crystal & case & theory & remark & result \\
\hline
(101)-oriented alpha-cristobalite SiO$_2$ with a silanol number of 4.9 OH/nm2 (all single silanols) & reaction B-O-H* + AlMe3 → B-O-AlMe2* + CH4 (next cycle's ligand exchange; following O-H* + BCl3 → O-BCl2* + HCl and then O-BCl2* + H2O → O-BCl(OH)* + HCl and then O-BCl(OH)* + H2O → O-B(OH)2* + HCl; the grafted B is bonded to one O of the surface), computational cell spanning 1.63 nm^2 & r2SCAN+rVV10 & this method missed its lab check on barriers & activation energy from the adsorbed state 0.60 eV; transition-state energy relative to the separated reactants -0.54 eV \\
(2×1) Ge(100) with one bromine atom chemisorbed on each atom of the surface dimers & etch step (*Ge)2(*GeBr)GeBr + H2O(g) + H2O(g) → (*Ge)2(*GeBr)Ge(OH) + HBr(g) + H2O(g) (H2O replacing Br, with a second H2O as the proton's relay), lateral cell size: 1.28 nm² & r2SCAN+rVV10 & this method missed its lab check on barriers; the saddle may be that of another motion & activation energy from the adsorbed state 1.07 eV; transition-state energy relative to the separated reactants 0.06 eV; backward activation energy E$_a$,b (adsorbed products as reference) 0.16 eV; overall activation energy (maximum energy rise from any state to any later state, desorption included) 1.72 eV \\